Formula	Symmetry	Functional	Remark	Computed band gap [eV]
TmFeO3	Pnma	HSEsol	4f levels left out	3.54